formula; symmetry; case; functional; remark; result
hydroxylated α-Al2O3(0001) (15.3 bridging OH/nm²); -; "band of the O-H stretch of hydrogen-bonded OH bonded to two Al (the higher in wavenumber of 2 such; 2 modes per cell) at the reacting site after the step O-H* + MoOCl4 → O-MoOCl3* + HCl, simulation cell of 1.4 nm²"; DFT-PBEsol; "not checked against measurements; the product may have lower forms; rough, from few k-points"; in-plane IR intensity per cell (x + y) 1300 km/mol
the reaction Ru(Me-amd)2(CO)2(g) + SiH4(g) → Ru(s) + SiH3N(C(CH3)(NCH3))(CH3)(g) + CH3NHCHCH2(g) + CH2NH(g) + 2 CO(g); -; Me-amd: N,N'-dimethylacetamidinate; r2SCAN+rVV10//rev-vdW-DF2; this method missed its lab check, putting depositions too far uphill; free energy change of the reaction at 300 °C, 1 bar of each gas 0.00 eV
RuSi; Pm-3m; in uniaxial strain normal to (100), lateral lattice held; DFT (r2SCAN); "run without spin, though a magnetic state lies lower at the highest stress; past the first instability in r2SCAN"; "spacing of the Ru-Ru neighbours stretched most by the load at 12% strain in tension 3.263 angstrom; spacing of the Ru-Ru neighbours stretched most by the load at 15% strain in tension 3.350 angstrom; spacing of the Ru-Ru neighbours stretched most by the load at 18% strain in tension 3.438 angstrom; spacing of the Ru-Ru neighbours stretched most by the load at 21% strain in tension 3.525 angstrom; spacing of the Ru-Ru neighbours stretched most by the load at 24% strain in tension 3.612 angstrom; spacing of the Ru-Ru neighbours stretched most by the load at 27% strain in tension 3.700 angstrom"
AlAs8Ga7; F-43m; Mo dopant on a Ga site (Mo_Ga), alloy with ordered site occupancy, 4a crystallographic site with 4 adjacent arsenic atoms, 2.46 Å away on average; DFT (r2SCAN); the spin is unsure; "no. of unpaired e⁻ (charge +1) 2; no. of unpaired e⁻ (charge -1) 0.0; on-site magnetic moment of Mo in the +1 charge state, integrated over the PAW sphere 1.69 μB"
Aurivillius-phase strontium bismuth tantalate; Cmc21; Zn dopant on a Bi site (Zn_Bi); r2SCAN with HSE06 band edges; "the host's gap is unsure; the carriers probably lie mostly on the host's atoms; this method missed its lab check"; "transition level ε(2+/1−) measured from the VBM 1.00 eV; transition level ε(2+/1−) measured down from the CBM 2.76 eV"
amorphous Si3N4 surface terminated with 4.3 NH2 and 4.3 NH per nm²; -; "etch step (*N)SiF3 + HF(g) → *NH + SiF4(g) (HF breaking the last Si-N back bond; once the site has reacted with 2 HF; the site also has a dative bond to *NH2), 1.16 nm² surface cell, reaction at Si breaking its 1.73 Å bond, initial-state bond distances 1.61, 1.61, 1.63 Å (F) and 1.73, 2.15 Å (N)"; r2SCAN+rVV10; "one patch of a glass that a learned potential made; one site of one small amorphous model; the saddle covers only part of the step; the surface is metastable, as it has a lower form"; "ΔZPE‡ (relative to the adsorbed state) -0.05 eV; ZPE correction to the transition-state energy relative to the separated reactants 0.02 eV"
adsorbate-free AlN(10-10); -; ordered monolayer of the carboxylic acid C12H25NO2 (R-COOH → RCOO* + H*, R = 11-aminoundecyl, H* on a surface anion), 2.59 molecules/nm², 2 per cell; optB88-vdW on rev-vdW-DF2 geometries; "this kind of calculation missed its lab check; such changes were mostly too negative"; work function shift relative to the uncoated surface, from the vacuum potential step in the absence of band bending -1.42 eV
Si(100)-(2×1), with one Cl on each dimer atom; -; "Al atom (in CH4Al; bonded to H and C, and to 2 Cl of the surface) of reacted AlHMe2 (split into CH4AlCl (with Cl from the slab, on Cl) and CH3 (on Si)), coverage 0.85 per nm²"; r2SCAN ΔSCF on r2SCAN+rVV10 geometries; "not checked against measurements; other products may be lower"; "core-level Al 2p3/2 binding-energy shift (relative to Al bonded to H and 2 C in gaseous AlHMe2) -0.94 eV; initial-state part of the Al 2p3/2 shift (relative to Al bonded to H and 2 C in gaseous AlHMe2) 0.75 eV; final-state (screening) part of the Al 2p3/2 shift (relative to Al bonded to H and 2 C in gaseous AlHMe2) -1.69 eV"
amorphous indium gallium zinc oxide with an atomic ratio of In:Ga:Zn = 2:3:1; -; "Zn atom (neighbours O at 2.03, 2.08, 2.11, 2.12 and 2.14 Å; nearest metal Ga at 2.92 Å), no defects, quench #7"; HSE06 ΔSCF on r2SCAN geometries; "not checked against measurements; a learned potential made the glass"; Zn 2p core-level binding energy shift relative to the Zn average in the defect-free film 0.07 eV
amorphous indium gallium zinc oxide with an atomic ratio of In:Ga:Zn = 2:1:1; -; "O atom (bonded to 2 In and 1 Ga; 2.74 Å from the defect) at an O vacancy with one H 3.1 Å away (charge -1; as H on metal; the missing O was bonded to 1 Ga and 2 Zn; the metals nearest to the vacant site are Zn at 1.6 Å, Ga at 1.6 Å, Zn at 2.2 Å, Zn at 2.6 Å and In at 3.3 Å)"; HSE06 on r2SCAN geometries; "such values missed their lab check; a learned potential made the glass; the structure isn't a minimum in HSE06; it may ionize in a larger cell; metals trap two of the electrons, and in HSE06 such forms are almost never as stable as charge +1"; ¹⁷O quadrupole coupling constant (C_Q) 6.48 MHz
bare Co(0001); -; "C atom (bonded to H and 2 C, and to Co of the surface; one of 3 alike) of intact adsorbed benzotriazole, coverage 1.19 per nm²"; RPBE ΔSCF on r2SCAN+rVV10 geometries; its lab check passed, but had no case like this; BE(C 1s) relative to the Fermi edge with single-line experimental calibration 284.64 eV
hydroxylated wurtzite ZnO(0001), with 5.6 bridging OH per nm²; -; reaction O-H* + Sn(tBu)(NMe2)3 → O-Sn(tBu)(NMe2)2* + HNMe2 (first ligand exchange), 1.08 nm² cell; RPBE//r2SCAN+rVV10; "not checked against measurements; the polar slab has an unscreened field"; overall reaction energy at the best site found, separated reactants to separated products 0.06 eV
adsorbate-free Rh(111) surface; -; ordered monolayer of the phosphonic acid C18H39O3P (R-PO(OH)2 → RPO3H* + ½ H2, R = octadecyl), 4.02 molecules/nm², 1 per cell; BEEF-vdW on rev-vdW-DF2 geometries; "this kind of calculation missed its lab check; such changes were mostly too negative"; work function shift ΔΦ on coating -1.62 eV
amorphous InGaO_x (In/Ga = 1/5); -; "O atom (bonded to 1 In and 2 Ga; 2.97 Å from the defect) at an O vacancy (charge 0; the missing O was bonded to 1 In and 2 Ga; nearest metals Ga at 1.4 Å, In at 2.0 Å, Ga at 2.7 Å, Ga at 2.9 Å and Ga at 3.3 Å)"; HSE06 on r2SCAN geometries; "such values missed their lab check; a learned potential made the glass; the sign means little, as η is near 1"; ¹⁷O quadrupole coupling constant (C_Q) -4.21 MHz
Hf(C5H5)(NMe2)3 on clean tungsten (110); -; associative (non-dissociative) adsorption at 0.88 nm⁻²; r2SCAN+rVV10; "this method missed its lab check; partly dissociated, with a bond stretched by over 18%"; electronic adsorption energy ΔE_ads, exothermic negative -4.47 eV
3C-silicon carbide; F-43m; Co dopant on a Si site (Co_Si), spin state with total moment 1 μB for defect charge 0 and 2 μB for defect charge -1, metastable form of the defect at charge -1; r2SCAN + one-dimensional multiphonon theory with HSE06 coupling; "the carrier changes its orbital on the way; from an extrapolated curve; such values missed their lab check badly, and real capture can be far faster"; direct multiphonon electron capture cross-section at 300 K, charge state 0 1.4e-15 cm²